Simulation summary

1. bare (111)-oriented silver surface, ordered monolayer of the phosphonic acid C11H25O3P (R-PO(OH)2 → RPO3H* + ½ H2, R = undecyl), packing density 3.97 molecules/nm², 2 per supercell: optB88-vdW on rev-vdW-DF2 geometries (remark: not checked against measurements) reaction energy per molecule relative to the uncoated surface and gas-phase molecules (negative = favorable) -2.47 eV
2. bare tetragonal SrTiO3(001), TiO2-ended, ordered monolayer of the sulfonic acid C6H6O3S (R-SO3H → RSO3* + H*, R = phenyl, H* on a surface anion), 4.95 molecules per nm², 3 per cell: rev-vdW-DF2 (remark: not checked against measurements) reaction energy per molecule relative to the uncoated surface and gas-phase molecules (negative = favorable) -2.14 eV, reaction energy per unit area relative to the uncoated surface and gas-phase molecules (negative = favorable) -10.6 eV/nm²